First-principles data

Within r²SCAN, the yttrium nickel antimonide YNiSb [#216] is found to have a frequency of the strongest IR mode of 198 cm^-1, an integrated intensity of the strongest infrared absorption band of 289 km/mol, a total IR intensity of 396 km/mol and a highest LO frequency of the IR-active modes of 210 cm^-1.
Within HSE06 + spin-orbit coupling, hole carriers in Sn2Zn2Sb3P [#5] is found to have a 900 K Seebeck coefficient when doped to 1e+18 carriers per cubic centimeter of 128 uV/K, a 900 K Seebeck coefficient when doped to 1e+19 carriers per cubic centimeter of 336 uV/K and a 900 K Seebeck coefficient when doped to 1e+20 carriers per cubic centimeter of 185 uV/K.
Within r²SCAN, Nb3Au2 [I4/mmm] (at 300 K) (remark: metallic, and in good metals electrons carry most of the heat; the lattice part leaves out scattering by electrons, so may be too high) is found to have a Wiedemann–Franz electronic thermal conductivity at room temperature of 26 W/(m K), a lattice thermal conductivity of 6.1 W/(m K), a monoisotopic lattice thermal conductivity of 6.1 W/(m K), a lattice thermal conductivity including grain-boundary scattering (100 nm grains) of 3.9 W/(m K), a lattice contribution to the thermal diffusivity of 2.7 mm²/s, an isochoric heat capacity Cv of 2.24 MJ/(m³ K) and a heat-capacity-weighted relative anharmonic linewidth (% of phonon frequency) of 0.91.
CrVP2O8F2 [#2] (at T = 600 K) was studied in r2SCAN+U, where its upper cut-off frequency enclosing 50% of the integrated spectral thermal conductivity κ(ω) for 100 nm grains equals 98 cm^-1 and its upper cut-off frequency enclosing 90% of the integrated spectral thermal conductivity κ(ω) for 100 nm grains equals 384 cm^-1.